Calculated properties

wurtzite AlN, V_{N}-Si_{Al} complex, charge -1, spin 1/2, about Cs symmetry, nucleus: Al with 3 N at 1.93 to 1.95 Å, 2.71 Å from the atom with the most spin, mean of 2 alike by DFT-HSE06 (remark: the isotropic part lacks core polarization) => smallest-magnitude principal value of the ²⁷Al hyperfine tensor 290 MHz, ²⁷Al principal hyperfine constant Aii (middle in magnitude) 300 MHz, principal ²⁷Al hyperfine coupling of largest magnitude 351 MHz